{"compound": "hydroxylated monoclinic HfO2(-111) surface with terminal and bridging OH densities of 2.3 and 2.3 nm⁻², respectively", "system": "reaction O-H* + InMe3 → O-InMe2* + CH4 (first ligand exchange), 1.31 nm² cell", "method": "rev-vdW-DF2//r²SCAN+rVV10", "remark": "not checked against measurements", "E_ads of the unreacted molecule (negative = bound) [eV]": -0.98, "net reaction energy including product desorption, from separated reactants to separated products [eV]": -1.57, "reaction energy at the most stable site found, from separated reactants to separated products [eV]": -1.98, "energy of reaction from isolated reactants to adsorbed products, before any product desorbs [eV]": -1.76, "energy required to desorb the gaseous product [eV]": 0.20}